First-principles data

| compound | space group | case | experiment | method | remark | result |
|---|---|---|---|---|---|---|
| CuKS₄Tb₂ | Cmcm, orthorhombic | - | - | r2SCAN+rVV10 | - | B_0 61 GPa |
| NdO₄Sb | C2/c, monoclinic | - | - | HSE06 hybrid DFT | - | mean atomic volume 13.3 Å3/atom |
| Ir₁₆NiSi₁₅ | Cm, monoclinic | dilute solid solution of nickel | - | r2SCAN meta-GGA | with the Ni on Ir | enthalpy of solution of the dopant -0.68 eV; dissolution energy per dopant atom at saturation -0.13 eV; change in supercell volume induced by a single dopant atom -3.3 Å3; dopant–vacancy binding energy -0.30 eV |
| orthorhombic LaO₃Ti | Pnma, orthorhombic | (010) slab | - | r2SCAN+rVV10 | - | surface formation energy 1.60 J/m^2 |
| F₄₈HfIn₇Sc₈ | R-3, rhombohedral | - | - | r2SCAN meta-GGA | the magnetic order is undecided | largest site-resolved magnetic moment 0.21 μ_B; magnetization 0.01 T |
| Li2BrCl | P4/mmm | - | - | TDDFT on the F centre (PBE0, in an embedded cluster) | - | mean F-band absorption energy E_abs from time-dependent DFT 3.35 eV; TD-DFT energy of the lowest component of the F-centre absorption band 3.30 eV; F-centre absorption band splitting by time-dependent density functional theory 0.08 eV |
| CoTcZr₂ | Fm-3m, cubic | (331) slab | - | r2SCAN meta-GGA | - | work function 3.94 eV |
| Hf₃N₂ | Immm, orthorhombic | (011) slab | - | r2SCAN meta-GGA | - | surface formation energy 2.13 J/m^2 |
| D022-Ga₃Ti | - | - | - | r2SCAN meta-GGA | - | G 84 GPa; Young's modulus 203 GPa |
| Ge₃Si₃U₂ | Pmmm, orthorhombic | (112) slab | - | r2SCAN meta-GGA | - | work function 3.89 eV |
| GeMo31S64 | P-6m2 | - | - | r2SCAN+rVV10 | - | mean atomic volume 18.1 Å3/atom |
| AuMn | P4/mmm, tetragonal | (101) slab | - | r2SCAN meta-GGA | - | surface formation energy 1.21 J/m^2 |
| Ca₇Ge₁₆O₄₀Sr | C2, monoclinic | - | - | HSE06 hybrid DFT | - | net spin moment 0.00 μB/atom |
| Co₁₆Sc₆Si₇ | Fm-3m, cubic | - | - | r2SCAN meta-GGA | - | mean atomic volume 12.6 Å3/atom |
| CuHgInTe3 | Cm | (31-1) surface | - | r2SCAN+rVV10 | - | surface formation energy 0.47 J/m^2 |
| CoHf₃ | Cmcm, orthorhombic | dilute solid solution of zirconium | - | r2SCAN meta-GGA | - | dissolution energy of zirconium 0.04 eV; solution energy of Zr referenced to its chemical potential at saturation 0.09 eV; ΔV per Zr atom 1.0 Å3 |
| Ni3Sn-type Ni₃Zr | - | - | - | r2SCAN meta-GGA | - | G 77 GPa; Young's modulus 204 GPa |
| HfZr2N4 | Pnma | - | - | r2SCANh | - | E_f -1.77 eV/atom |
| As₂Nb | C2/m, monoclinic | (40-1) slab | - | r2SCAN meta-GGA | - | surface formation energy 1.36 J/m^2 |
| monticellite (CaMgO₄Si) | - | (121) slab | - | r2SCAN meta-GGA | - | surface formation energy 1.37 J/m^2 |
| Ga₄Mn₃Ni₉ | P4/mmm, tetragonal | - | - | r2SCAN meta-GGA | - | largest site-resolved magnetic moment 3.62 μ_B; magnetization 0.95 T; abs((N_↑ − N_↓)/(N_↑ + N_↓)) at E_F 0.00 %; magnetic energy difference ΔE = E_other − E_FM (lowest-energy other order) 24 meV per magnetic atom |
| Nb5S2 | I4/mmm | - | - | r2SCAN+rVV10 | - | crystallographic density D_x 7.32 g/cm^3; formation energy ΔE_cp relative to the most competing phases 48 meV per atom; crystal binding energy relative to isolated atoms 6.39 eV/atom; density of states at the Fermi energy 0.68 per eV per atom |
| Sb₂Sc₅Te | Pnma, orthorhombic | - | - | r2SCAN+rVV10 | - | elongation of the crystal's equilibrium form 1.08; ECS flatness 1.06; percentage area of the main crystallographic form in the equilibrium habit 34 %; Wulff-averaged surface energy 1.144 J/m^2; E_form (5 nm NP) -0.810 eV/atom; Wulff shape sphericity Ψ 0.95 |
| O₂Zr | Pbcn, orthorhombic | - | O2Zr (monoclinic, P21/c): density 5.65 g/cm³, cohesive energy 7.562 eV per atom (0 K) | r2SCAN meta-GGA | - | crystallographic density D_x 5.48 g/cm^3; formation energy ΔE_cp relative to the most competing phases 41 meV per atom; crystal binding energy relative to isolated atoms 7.49 eV/atom |